Calculated properties

Crystal  Symmetry  Theory  Remark  Top optical phonon [cm⁻¹]
monoclinic ordered Hf0.5Zr0.5NbO4  No. 8  SevenNet-0 (machine-learned potential)  without LO-TO splitting  673
trigonal Pt3RhCo6  No. 156  MACE-MPA-0 (machine-learned potential)  without LO-TO splitting  262
tetragonal Ag6CdAl  No. 123  DFT-HSE06  doubtful: the cells may differ in a second way, such as a distortion that only some of them made, so their differences needn't come from the stated change; without LO-TO splitting  198
monoclinic Ca4Hf3TiO11  No. 6  MACE-MPA-0 (machine-learned potential)  without LO-TO splitting  746
rhombohedral ordered ZnSe0.8Te0.2  No. 160  SevenNet-0 (machine-learned potential)  without LO-TO splitting  209
orthorhombic BeZnSeTe  No. 25  DFT-PBEsol  without LO-TO splitting  488
hexagonal CaAu2  No. 191  PET-OMat-S (machine-learned potential)  without LO-TO splitting  130
SnH3BrClF  Pnma  rVV10  without LO-TO splitting  1941